Calculated properties

HISS predicts that La2Al2O2Se3S [Pmc21] has an incompressibility of 82 GPa.